Computed values

| compound | case | functional | remark | result |
|---|---|---|---|---|
| α-cristobalite SiO$_2$(101) with 4.9 Q³ silanols/nm² | surface O atom (bonded to Si, and to Ru of the adsorbate; accepting an H bond from O; 0.5 Å below the adsorbate-free surface's top heavy atom) beside the adsorbed product of the step O-Ru(C5H5)* + O3 → O-Ru(C5H5O3)* (earlier: RuCp2 binds at O-H and loses Cp as CpH), 0.61 nm⁻² coverage | HSE06 ΔSCF on r2SCAN+rVV10 geometries | its lab check passed, but had no case like this; the product may have lower forms | E$_B$(O 1s) (adsorbate-free surface E$_{vac}$ = 0, calibrated to one experimental line) 536.08 eV; XPS chemical shift of O 1s from the substrate component -1.87 eV |
| amorphous HfO$_2$ with 6.7 OH groups/nm² | surface O atom (bonded to 2 Hf, and to N of the adsorbate; 2.2 Å below the adsorbate-free surface's top heavy atom) beside intact adsorbed NH, 0.84 nm⁻² coverage | r2SCAN ΔSCF on r2SCAN+rVV10 geometries | its lab check passed, but had no case like this; one small patch, and a learned potential made the glass; a bond of the surface opens | E$_B$(O 1s) (adsorbate-free surface E$_{vac}$ = 0, calibrated to one experimental line) 536.01 eV; XPS chemical shift of O 1s from the substrate component 1.66 eV; O 1s core-level shift excluding final-state screening, relative to the same line of the substrate 1.32 eV; final-state relaxation term in BE(O 1s) − BE(substrate O 1s) 0.34 eV |
| hydroxylated β-Ga$_2$O$_3$(010) surface with 5.8 terminal and 5.8 bridging OH groups per nm² | O atom (in C2H6GaO3; bonded to O and C) of the adsorbed product of the step O-GaMe2* + O3 → O-GaMe(OOOMe)* (earlier: GaMe3 binds at O-H and loses Me as CH4), 0.73 nm⁻² coverage | r2SCAN ΔSCF on r2SCAN+rVV10 geometries | its lab check passed, but had no case like this; the product may have lower forms; less sure, as electrons probably drifted into a level that the hole pulls down | E$_B$(O 1s) (adsorbate-free surface E$_{vac}$ = 0, calibrated to one experimental line) 538.82 eV; XPS chemical shift of O 1s from the substrate component 3.08 eV; final-state relaxation term in BE(O 1s) − BE(substrate O 1s) 0.75 eV |
| hydroxylated (0001) slab of hexagonal La$_2$O$_3$ (OH coverage: 10.0 nm⁻²) | O atom (in C4H13N2OZr; bonded to H and Zr; accepting an H bond from O) of the adsorbed product of the step O-Zr(NMe2)3* + H2O → O-Zr(NMe2)2(OH)* + HNMe2 (earlier: Zr(NMe2)4 binds at O-H and loses NMe2 as HNMe2), 0.83 nm⁻² coverage | HSE06 ΔSCF on r2SCAN+rVV10 geometries | its lab check passed, but had no case like this; one of several forms of this termination; the surface is metastable, as it has a lower form; the product may have lower forms; a little less sure, as it converged slowly | E$_B$(O 1s) (adsorbate-free surface E$_{vac}$ = 0, calibrated to one experimental line) 534.25 eV |
| hydroxylated (0001) surface of wurtzite ZnO with 5.6 bridging OH groups per nm² | surface O atom (bonded to Zn, and to Sn of the adsorbate; 0.7 Å above the adsorbate-free surface's top heavy atom) beside the adsorbed product of the step O-H* + Sn(tBu)(NMe2)3 → O-Sn(tBu)(NMe2)2* + HNMe2, 0.92 nm⁻² coverage | r2SCAN ΔSCF on r2SCAN+rVV10 geometries | its lab check passed, but had no case like this; the slab has an unscreened polarization field; the slab's own field lowers the top's lines by roughly 0.2 eV against the substrate's; the product may have lower forms | E$_B$(O 1s) (adsorbate-free surface E$_{vac}$ = 0, calibrated to one experimental line) 532.04 eV; XPS chemical shift of O 1s from the substrate component -1.23 eV; O 1s core-level shift excluding final-state screening, relative to the same line of the substrate -1.20 eV |
| hydroxylated α-Al$_2$O$_3$(0001) surface with 15.3 bridging OH groups per nm² | surface O atom (bonded to H and 2 Al, and to Al of the adsorbate; 0.1 Å above the adsorbate-free surface's top heavy atom) beside the adsorbed product of the step O-H* + O-AlEt2* → (O)2AlEt* + C2H6 (earlier: AlEt3 monomer binds at O-H and loses Et as C2H6), 0.73 nm⁻² coverage | PBEsol ΔSCF on r2SCAN+rVV10 geometries | its lab check passed, but had no case like this; the product may have lower forms | E$_B$(O 1s) (adsorbate-free surface E$_{vac}$ = 0, calibrated to one experimental line) 537.14 eV; XPS chemical shift of O 1s from the substrate component 2.80 eV |
| clean monoclinic ZrO$_2$($\bar{1}$11) slab | surface O atom (bonded to H and 2 Zr; donating an H bond to O; level with the adsorbate-free surface's top heavy atom) beside reacted tBuOH (split into C4H9O (on Zr) and H (on O)), 0.75 nm⁻² coverage | HSE06 ΔSCF on r2SCAN+rVV10 geometries | its lab check passed, but had no case like this; other products may be lower | E$_B$(O 1s) (adsorbate-free surface E$_{vac}$ = 0, calibrated to one experimental line) 536.37 eV; XPS chemical shift of O 1s from the substrate component 1.20 eV |
| hydroxylated anatase TiO$_2$(001) at a terminal OH coverage of 4.7 nm⁻² | surface O atom (bonded to 2 Ti, and to Ti of the adsorbate; 1.0 Å below the adsorbate-free surface's top heavy atom) beside the adsorbed product of the step O-H* + TiCl4 → O-TiCl3* + HCl, 0.78 nm⁻² coverage | PBEsol ΔSCF on r2SCAN+rVV10 geometries | its lab check passed, but had no case like this; the real surface's full reconstruction is left out; the product may have lower forms | E$_B$(O 1s) (adsorbate-free surface E$_{vac}$ = 0, calibrated to one experimental line) 535.96 eV; XPS chemical shift of O 1s from the substrate component 0.27 eV |